Calculated properties

| compound | symmetry | method | partial DOS of Hf 5d states at E$_F$ per eV and Hf atom | partial DOS of Ge 4s states at E$_F$ per eV and Ge atom | partial DOS of Ge 4p states at E$_F$ per eV and Ge atom | partial DOS of P 3p states at E$_F$ per eV and P atom |
|---|---|---|---|---|---|---|
| Hf5Ge3P | P63/mcm | r²SCAN | 0.50 | 0.005 | 0.082 | 0.17 |